DFT results

Task: estimate the GGA-PBEsol result for the Hf-Ta-V compound HfTa3V4 (space group Cmmm, #65) (in the unit cell of HfTa3Nb4).
Answer: density of states N(E) averaged over approximately E_F ± 0.2 eV 1.907 states/eV per atom

Task: estimate the r²SCAN result for the V-Zn compound V7Zn (space group I4/mmm, #139).
Answer: density of states N(E) averaged over approximately E_F ± 0.2 eV 1.319 states/eV per atom, Hill shear modulus 38.36 GPa, Young's modulus (Voigt–Reuss–Hill average) 107.5 GPa, C11 246.5 GPa, C12 146.9 GPa and C13 151.6 GPa

Task: estimate the r²SCAN result for Ir2InB (iridium indium boride) (space group Cmcm, #63) (uniaxially strained by -0.5% along [010]) (remark: doubtful: the average over energy may be far from the value at the Fermi level itself, and can even change the other way).
Answer: density of states N(E) averaged over approximately E_F ± 0.2 eV 0.291 states/eV per atom

Q: What does GGA-PBEsol give for the Ti-In compound Ti5In3 (space group Cmmm, #65)?
A: The density of states N(E) averaged over approximately E_F ± 0.2 eV is 1.216 states/eV per atom.

Task: estimate the mBEEF result for the Co-Pt-Al compound CoPtAl2 (space group P21, #4) (uniaxially strained by +1.5% along [100]).
Answer: density of states N(E) averaged over approximately E_F ± 0.2 eV 0.227 states/eV per atom, spin polarization ratio near the Fermi energy -15.15 % and largest on-site spin moment 1.201 Bohr magnetons

Q: What does r²SCAN give for the Cu-Ag-Sn compound Cu2Ag3Sn (space group Cmmm, #65)?
A: The density of states N(E) averaged over approximately E_F ± 0.2 eV is 0.277 states/eV per atom.

Q: What does rMS-RPBEl give for ZnCd3Te4 (space group Pm-3m)?
A: The density of states N(E) averaged over approximately E_F ± 0.2 eV is 0.557 states/eV per atom.

Q: What does r²SCAN give for ordered Zr0.5Ti0.5S (space group Pmma, #51)?
A: The density of states N(E) averaged over approximately E_F ± 0.2 eV is 0.488 states/eV per atom.

Q: What does GGA-PBEsol give for indium(I) sulfide (space group C2/m, #12) (remark: doubtful)?
A: The density of states N(E) averaged over approximately E_F ± 0.2 eV is 0.221 states/eV per atom.

Task: estimate the GGA-PBEsol result for Cu2ZnGeSTe3 (space group Cm, #8) ((001)-plane biaxial strain: +1.2%).
Answer: density of states N(E) averaged over approximately E_F ± 0.2 eV 0.074 states/eV per atom, E(ε) − E(0) 1.426 meV per atom and mean in-plane stress (negative in compression) 0.812 GPa

Q: What does r²SCAN give for TlIrCrO6 (thallium iridium chromium oxide) (space group P312, #149) (remark: doubtful)?
A: The density of states N(E) averaged over approximately E_F ± 0.2 eV is 0.319 states/eV per atom and the largest on-site spin moment is 2.340 Bohr magnetons.

Task: estimate the r2SCAN-L result for BaVSe3 (barium vanadium selenide) (space group Pm-3m, #221).
Answer: density of states N(E) averaged over approximately E_F ± 0.2 eV 1.097 states/eV per atom, spin polarization ratio near the Fermi energy 79.49 % and largest on-site spin moment 1.462 Bohr magnetons

Task: estimate the r2SCAN-L result for Pt2MoS6 (platinum molybdenum sulfide) (space group C2/m, #12).
Answer: density of states N(E) averaged over approximately E_F ± 0.2 eV 0.196 states/eV per atom, spin polarization ratio near the Fermi energy 91.71 % and largest on-site spin moment 1.665 Bohr magnetons

Q: What does HSE06 give for Ni3B2 (nickel boride) (space group Immm, #71) (uniaxially strained by +2% along [001])?
A: The density of states N(E) averaged over approximately E_F ± 0.2 eV is 0.204 states/eV per atom.

Q: What does GGA-PBEsol give for the Fe-Ni compound FeNi (space group Pm-3m, #221)?
A: The density of states N(E) averaged over approximately E_F ± 0.2 eV is 1.597 states/eV per atom, the mean Fermi speed is 2.603 10⁵ m/s, the spin polarization ratio near the Fermi energy is -79.03 % and the largest on-site spin moment is 2.725 Bohr magnetons.
In the lab, Fe0.5Ni0.5 (alloy, Fm-3m) shows an ordered moment of 2.54 μB (single crystal, for Fe, 300 K, disordered, neutron scattering).

Task: estimate the SCAN+rVV10 result for LaZnSi (lanthanum zinc silicide) (space group P-6m2, #187).
Answer: density of states N(E) averaged over approximately E_F ± 0.2 eV 0.645 states/eV per atom and mean Fermi speed 3.605 10⁵ m/s